Calculated properties

When monoclinic K3 N6 Np1 Th2 (C2/m) is calculated with r2SCAN shifted to the HSE06 gap, the computed energy difference ΔE (absorption onset minus band gap) is 0.50 eV, the direct-transition absorption onset at α = 10 × 10⁴ cm⁻¹ is 2.96 eV, the direct-transition absorption coefficient α(589 nm) is 0.00 per μm and the ideal PCE at 0.5 μm absorber thickness (direct transitions only) is 8.6 %.

When BaNiIr2 (R-3m) is calculated with r²SCAN, the interband imaginary permittivity ε″ at 0.5 eV is 32, the interband imaginary permittivity ε″ at 0.75 eV is 36, the interband imaginary permittivity ε″ at 1 eV is 46, the interband imaginary permittivity ε″ at 1.25 eV is 32, the interband imaginary permittivity ε″ at 1.5 eV is 30 and the interband imaginary permittivity ε″ at 2 eV is 16.

When tetragonal Ag3 Be1 F5 (I4/mcm) is calculated with HSE06, the computed minimum direct energy gap is 2.72 eV, the computed band gap including spin-orbit coupling is 2.57 eV and the computed minimum vertical band gap in the presence of SOC is 2.57 eV.

When orthorhombic Au2 Na1 Rb1 Se2 (Amm2) is calculated with r2SCAN+rVV10, the EFG tensor eigenvalue V_zz for Rb is -6.39 ×10²¹ V/m², the quadrupole asymmetry parameter for rubidium is 0.54, the abs(C_Q) for Rb is 20.6 MHz, the highest nuclear quadrupole resonance frequency of rubidium is 10.8 MHz, the EFG tensor eigenvalue V_zz for Na is -0.66 ×10²¹ V/m² and the quadrupole asymmetry parameter for sodium is 0.80.